| formula | case | method | remark | result |
|---|---|---|---|---|
| an O vacancy near the interface of HfO2/SiO2 on Si(001) | 0.3 Å into the Si from interface 1, the upper (001) face of Si against SiO2, total charge 0, reaction: Si-Si + H2 → Si-H + H-Si | r2SCAN | one path at one site in one model; not checked against measurements | energy of the initial state relative to the neutral site alone and H2 in the gas -0.26 eV; energy of the transition state relative to the neutral site alone and H2 in the gas 2.10 eV; energy of the final state relative to the neutral site alone and H2 in the gas 0.63 eV |
| the gas-phase ligand exchange In(CH3)3 + BCl3 → In(CH3)2Cl + BCl2CH3 | - | PBE0-D3(BJ)//ωB97X-D3(BJ) | not checked against measurements | activation enthalpy at 298 K (from separated reactants, singlet path) 14.2 kJ/mol |
| gas-phase dissociative electron attachment e⁻ + BMe2(NEt2) → BMe2⁻ + NEt2 | - | B2GP-PLYP-D3(BJ)//ωB97X-D3(BJ) | not checked against measurements | thermochemical threshold energy at 0 K 5.27 eV |
| gas-phase reaction HfF4 → HfF3 + F | - | ωB97M-V//PBE0-D3(BJ) | not checked against measurements | reaction enthalpy at 298 K 665.3 kJ/mol |
| gas-phase dissociative electron attachment e⁻ + InMeCl2 → InCl2 + CH3⁻ | - | CCSD(T)//ωB97X-D3(BJ) | not checked against measurements | thermochemical threshold energy at 0 K 2.64 eV |
| densified SiO2 glass | one Cl2 molecule | r2SCAN+rVV10 | not checked against measurements; the glass is a bond-switching model; for the intact gas, which may also react with the glass; in some cells a lower path may be missing | barrier to permeation (highest point of the easiest path through the glass, relative to the free gas, median over 5 cells) 3.25 eV; barrier to permeation with zero-point energy (highest point of the easiest path through the glass, relative to the free gas, median over 5 cells) 3.30 eV; barrier to diffusion (highest point of the easiest path through the glass, relative to the lowest site, median over 5 cells) 2.99 eV; barrier to diffusion with zero-point energy (highest point of the easiest path through the glass, relative to the lowest site, median over 5 cells) 3.00 eV |
| the gas-phase reaction IrCp(C2Me2)(CO) → IrCp(CO) + butyne | C2Me2: 2-butyne, butyne: 2-butyne | a collision-limit estimate on CCSD(T)//PBE0-D3(BJ) | not checked against measurements; a ground state's spin is unsure | log10 of an upper bound on the high-pressure rate constant in s⁻¹ (200 °C) -7.4; log10 of an upper bound on the high-pressure rate constant in s⁻¹ (300 °C) -2.7; log10 of an upper bound on the high-pressure rate constant in s⁻¹ (400 °C) 0.6 |
| amorphous InGaZnO4 with 6.9 OH per nm² | etch step *Ga + *OH + HI(g) → *Ga-I + H2O(g) (HI turning OH into H2O, with its I going to Ga), 1.16 nm² cell | HSE06-D3(BJ)//r2SCAN+rVV10 | not checked against measurements; one patch of a glass that a learned potential made; the surface is metastable, as it has a lower form | adsorption energy before reaction (negative if bound) -0.55 eV; reaction energy (from the separated reactants to the separated products) -1.17 eV; reaction energy (from the separated reactants to the adsorbed products, before desorption) -1.84 eV; desorption energy of the gaseous product 0.67 eV |
| the reaction cyclo[CH2CH2CH2CHCH]* → cyclo[CH2CH2CHCHCH]* + H* on Cu(111) | - | r2SCAN+rVV10//rev-vdW-DF2 | not checked against measurements | reaction energy (each species adsorbed separately) 0.49 eV |
| zinc-blende Si0.5Ge0.5 | Zn interstitial (Zn_i), ordered alloy, total magnetic moment 1 μB for q = +1 and 0 μB for q = 0 | HSE06 | such values missed their lab check | emission width at 0 K (electron capture at charge +1) 0.05 eV; emission width at 0 K (hole capture at charge 0) 0.05 eV |
| adsorbed NH3 on clean GaSb(110) | associative (non-dissociative) adsorption at 0.63 nm⁻² | r2SCAN+rVV10 | - | deformation energy of the surface 0.15 eV; deformation energy of the adsorbate 0.01 eV; interaction energy of the deformed adsorbate and surface -1.38 eV; nonlocal dispersion term of the adsorption energy -0.13 eV; zero-point energy change on adsorption 0.11 eV; highest harmonic wavenumber of the adsorbate 3534 cm-1 |
| hydrogen interstitial (H_i) in a-In-Ga-Zn-O with In:Ga:Zn = 1:1:2 | charge +1, hydroxyl configuration, O coordinated to Ga at 1.90 Å and Zn at 2.07 Å, second-nearest O to H at 2.27 Å | r2SCAN | a learned potential made the glass; this method's wavenumbers just missed their lab check | harmonic O-H stretch wavenumber 3537 cm-1; O-H bond length 0.978 Å; Bader charge of H 0.61 e |